DFT results

BaSrRu2O6 (space group P63/mmc) by DFT-r2SCAN → V/N 13.1 Å3/atom
Ag6Ni2RhAu3 (space group Cmmm) by DFT-HSE06 → V/N 16.1 Å3/atom